Calculated properties

| compound | system | functional | remark | result |
|---|---|---|---|---|
| an O vacancy with added H near the interface of amorphous HfO2 on amorphous InGaZn4O7 | 1.0 Å into the amorphous HfO2 from interface 1 | HSE06 hybrid DFT | one site in one model; includes a wider rearrangement of the stack; not checked against measurements | binding energy (positive if bound) relative to a free H atom (charge +1 before and after) 4.60 eV |
| Si dangling bond (backed by three O) with added H near the interface of SiO2 on Si(001) (model 4) | 3.3 Å into the amorphous SiO2 from interface 1 | r2SCAN meta-GGA | one site in one model; its depth differs with its charge; a lower structure may be missing; the same calculation in HSE06 missed its lab check | binding energy (positive if bound) relative to a free H atom (Fermi level at the VBM of Si) 3.77 eV; binding energy (positive if bound) relative to a free H atom (Fermi level at mid-gap of Si) 4.15 eV |
| complex of one oxygen vacancy and one added hydrogen atom near the boundary between an amorphous Al2O3 film and bixbyite-phase In2O3(001) | 0.1 Å into the amorphous Al2O3 from interface 1 | r2SCAN meta-GGA | one site in one model; a nearby site is lower; a lower state of another sort isn't counted; a lower structure may be missing; the passivant doesn't stay bonded at the defect; not checked against measurements | binding energy (positive if bound) relative to a free H atom (charge +2 before and after) 2.67 eV; binding energy (positive if bound) relative to a free H atom (Fermi level at the VBM of bixbyite In2O3) 4.42 eV; binding energy (positive if bound) relative to a free H atom (Fermi level at mid-gap of bixbyite In2O3) 3.59 eV; binding energy (positive if bound) relative to a free H atom (Fermi level at the CBM of bixbyite In2O3) 2.76 eV |
| H-decorated O vacancy near the interface of amorphous Al2O3 on amorphous InGaZnO4 | 1.4 Å into the amorphous Al2O3 from interface 2 | HSE06 hybrid DFT | one site in one model; a nearby site is lower; a lower state of another sort isn't counted; a lower structure may be missing; the passivant doesn't stay bonded at the defect; includes a wider rearrangement of the stack; its depth differs with its charge; not checked against measurements | binding energy (positive if bound) relative to a free H atom (Fermi level at the VBM of amorphous InGaZnO4) 5.06 eV; binding energy (positive if bound) relative to a free H atom (Fermi level at mid-gap of amorphous InGaZnO4) 3.74 eV; binding energy (positive if bound) relative to a free H atom (Fermi level at the CBM of amorphous InGaZnO4) 2.43 eV |
| an O vacancy with added H near the interface of amorphous SiO2 on amorphous InGaZnO4 (model 2) | 1.7 Å into the amorphous SiO2 from interface 1 | HISS | one site in one model; includes a wider rearrangement of the stack; the passivant doesn't stay bonded at the defect; not checked against measurements | binding energy (positive if bound) relative to a free H atom (charge +2 before and after) 3.18 eV |
| H-decorated O vacancy near the interface of amorphous Al2O3 on amorphous InGaZn4O7 | 2.2 Å into the amorphous InGaZn4O7 from interface 1 | r2SCAN meta-GGA | one site in one model; a lower structure may be missing; the passivant doesn't stay bonded at the defect; includes a wider rearrangement of the stack; its depth differs with its charge; not checked against measurements | binding energy (positive if bound) relative to a free H atom (Fermi level at the VBM of amorphous InGaZn4O7) 3.85 eV; binding energy (positive if bound) relative to a free H atom (Fermi level at mid-gap of amorphous InGaZn4O7) 3.19 eV |
| defect complex of W_Ga and H near the interface of amorphous HfO2 on amorphous InGa3Zn2O8 | 5.8 Å into the amorphous InGa3Zn2O8 from interface 1 | HISS | one site in one model; includes a wider rearrangement of the stack; not checked against measurements | binding energy (positive if bound) relative to a free H atom (charge +3 before and after) 3.05 eV; binding energy (positive if bound) relative to a free H atom (Fermi level at the VBM of amorphous InGa3Zn2O8) 5.95 eV; binding energy (positive if bound) relative to a free H atom (Fermi level at mid-gap of amorphous InGa3Zn2O8) 4.04 eV; binding energy (positive if bound) relative to a free H atom (Fermi level at the CBM of amorphous InGa3Zn2O8) 2.58 eV |